compound; space group; system; theory; remark; volume [Å³ per atom]
O4 Pb3 Sr1; Pm-3m; -; DFT-PBEsol; -; 17.2
C3 Sc5 Zr1; Cm; -; DFT-PBEsol; -; 17.1
CsSrTlCl6; P312; -; r2SCAN+D4; -; 37.3
CaLaRhPd; C2; -; PET-OMat-S (machine-learned potential); -; 23.9
Hf1 P3 Y2; I4/mmm; -; DFT-HSE06; -; 20.8
HfNb5C3N3; P3m1; -; DFT-PBEsol; -; 10.9
Pt1 Si1 Ti1; F-43m; -; DFT-PBEsol; -; 16.6
As4 Ga2 In3 Sb1; R3m; -; DFT-r2SCAN; -; 27.5
V1 W1; Pm-3m; -; DFT-HSE06; -; 14.3
N8 Si3 Zr3; R-3m; -; optB86b-vdW; -; 11.0
rock-salt BaO; Fm-3m; -; optB88-vdW; -; 21.7
Au8 Co1 Cu1; Cmmm; -; DFT-r2SCAN; not the ground state; 16.4
Ti6PtPd; Pm-3; -; DFT-PBEsol; -; 15.5
S2 Se1 Zn3; P63mc; -; BEEF-vdW; -; 21.7
Ga1 In3 Sb4; I-42m; -; DFT-PBEsol; -; 33.0
O2 Se1 Sr2 Te1 Zn2; P3m1; -; DFT-PBEsol; -; 21.5
SiGe; Pmma; -; GFN1-xTB (tight binding); -; 23.1
As3 Ga5 P1 Sb1; R3m; -; GFN1-xTB (tight binding); -; 24.7
BaRh2GeAs; I4mm; -1.5% biaxial strain in the (001) plane; r2SCAN+SOC; -; 21.3
Pt1 Ta4; Fmmm; -; DFT-PBEsol; -; 17.1
Cu3 Rb1 S1 Se1; P3m1; -; DFT-PBEsol; -; 25.2
La4 Mg1 Zn1; P4/mmm; -; BEEF-vdW; -; 32.1
Cu2 Ge1 S1 Se2; Cmc21; ε_biax = +1.2% in the (010) plane; MACE-MPA-0 (machine-learned potential); -; 21.3
Cd2 Mg2 Se1 Te5 Zn2; C2; -; DFT-HSE06; -; 31.4
tungsten triselenide (WSe3); Imma; -; DFT-r2SCAN; -; 23.2
C1 N1 Nb2 Ta2; P3m1; ε_biax = -1% in the (0001) plane; PET-MAD-S 1.6 (machine-learned potential); -; 13.6
Ag1 K2 Na1 O2; I4/mmm; -; r2SCAN+D3(BJ); -; 20.7
Cd2 Hg1 Se1 Te2; Cm; -; DFT-HSE06; -; 33.2
C5 Si3 Ti1 W1; P3m1; -2.4% [11-20] uniaxial strain; DFT-r2SCAN; -; 11.3
Mg1 Te4 Zn3; R3m; -; DFT-HSE06; -; 30.2
YScIn2N4; P-42m; -; TM; -; 15.9
Cu2ZnSiS2Se2; Fmm2; -; DFT-HSE06; -; 19.8